Simulation summary

monoclinic zirconium(IV) oxide [P2_1/c, No. 14], Os_Zr center, charge -3, spin 1/2, about C1 symmetry, nucleus: Zr with 7 O at 2.05 to 2.36 Å, 3.65 Å from the atom with the most spin
functional: r²SCAN on HSE06 geometries
remark: hardly checked against measurements for such a metal; this charge is never the stable one; the isotropic part lacks core polarization; in a test radical the isotropic part was over 25% off the all-electron value
anisotropic component (A∥ − A_iso)/2 of the ⁹¹Zr hyperfine tensor: -0.69 MHz